Calculated properties

According to RPBE//rev-vdW-DF2, NO* on Al/Ru-terminated RuAl(110) (slab cell with a surface area of 1.01 nm²) (remark: not checked against measurements; lies above a mixture of thinner and denser layers in rev-vdW-DF2) has a mean adsorption energy (per adsorbate, negative for favorable adsorption) at a surface density of 14.8 nm⁻² of -1.04 eV. At the rev-vdW-DF2 level, the CH3 adlayer on the Al-terminated NiAl(100) surface (slab cell with a surface area of 1.0 nm²) (remark: not checked against measurements) shows a mean adsorption energy (per adsorbate, negative for favorable adsorption) at a surface density of 11.0 nm⁻² of -2.08 eV. According to optB88-vdW//rev-vdW-DF2, an adlayer of AlF on Ir(100) (1.19 nm² cell) (remark: not checked against measurements) has a mean adsorption energy (per adsorbate, negative for favorable adsorption) at a surface density of 13.4 nm⁻² of -3.62 eV.